DFT results

Task: estimate the r²SCAN result for CaGa$_{2}$GeO$_{6}$ [#148].
Answer: density 4.789 g/cm^3, average nearest-neighbor distance 1.966 Å, length of lattice vector a 5.031 Å, cell parameter along the c axis 16.52 Å and avg. NN distance at the Ga site (3 neighbors) 1.929 Å

Q: What does r²SCAN give for CuAl$_{3}$ [#221]?
A: The density is 4.087 g/cm^3, the average nearest-neighbor distance is 2.748 Å, the length of lattice vector a is 3.886 Å and the avg. NN distance at the Al site (12 neighbors) is 2.748 Å.

Task: estimate the r²SCAN result for NiPtCu$_{3}$ [#44].
Answer: density 12.19 g/cm^3, average nearest-neighbor distance 2.496 Å, length of lattice vector a 2.626 Å, lattice parameter b 3.574 Å, cell parameter along the c axis 12.90 Å and avg. NN distance at the Pt site (12 neighbors) 2.609 Å

Task: estimate the HSE result for Ca2LuRuO6 [C2/m].
Answer: density 5.941 g/cm^3, average nearest-neighbor distance 2.044 Å, length of lattice vector a 9.614 Å, lattice parameter b 5.660 Å, cell parameter along the c axis 5.626 Å and interaxial angle β in the conventional cell 124.3 °

Q: What does r²SCAN give for SrLaCu$_{2}$In$_{12}$ [#139]?
A: The density is 7.056 g/cm^3, the average nearest-neighbor distance is 2.884 Å, the length of lattice vector a is 6.770 Å, the cell parameter along the c axis is 17.78 Å and the avg. NN distance at the In site (5 neighbors) is 2.862 Å.

Task: estimate the GGA-PBEsol result for CuMoF$_{6}$ [#148].
Answer: density 4.349 g/cm^3, average nearest-neighbor distance 1.936 Å, length of lattice vector a 5.074 Å, cell parameter along the c axis 14.05 Å and avg. NN distance at the Cu site (6 neighbors) 2.086 Å

Task: estimate the r²SCAN result for galena (PbS) [Fm-3m] (-0.5% biaxial strain in the (110) plane).
Answer: density 7.498 g/cm^3, average nearest-neighbor distance 2.972 Å, shortest S–neighbor distance in the first coordination shell 2.972 Å, distance from S to its farthest first-shell neighbor 2.986 Å and out-of-plane strain normal to (110) 0.384 %
In the lab, unstrained PbS (cubic, Fm-3m) shows a density of 7.5 g/cm³.

Q: What does HSE give for NaInCr$_{2}$O$_{8}$ [#12]?
A: The density is 3.472 g/cm^3, the average nearest-neighbor distance is 1.732 Å, the length of lattice vector a is 8.817 Å, the lattice parameter b is 5.630 Å, the cell parameter along the c axis is 7.127 Å and the interaxial angle β in the conventional cell is 90.78 °.

Q: What does HSE give for Ga$_{4}$Al$_{3}$InAs$_{6}$Bi$_{2}$ [#8]?
A: The density is 5.415 g/cm^3, the average nearest-neighbor distance is 2.524 Å, the length of lattice vector a is 14.44 Å, the lattice parameter b is 8.349 Å, the cell parameter along the c axis is 8.346 Å and the interaxial angle β in the conventional cell is 125.1 °.

Q: What does GGA-PBEsol give for Mn$_{2}$IrAl$_{2}$B$_{2}$ [#65]?
A: The density is 8.751 g/cm^3, the average nearest-neighbor distance is 2.122 Å, the length of lattice vector a is 2.914 Å, the lattice parameter b is 17.05 Å, the cell parameter along the c axis is 2.883 Å and the avg. NN distance at the Ir site (8 neighbors) is 2.556 Å.

Q: What does r²SCAN give for Nb$_{6}$MoPd [#65]?
A: The density is 9.126 g/cm^3 and the average nearest-neighbor distance is 2.803 Å.

Q: What does r²SCAN give for SrNbF$_{6}$ [#225] (-2.4% [110] uniaxial strain)?
A: The density is 2.893 g/cm^3, the average nearest-neighbor distance is 2.034 Å, the shortest F–neighbor distance in the first coordination shell is 1.980 Å, the distance from F to its farthest first-shell neighbor is 1.981 Å and the avg. transverse strain ε$_{T}$ is 1.056 %.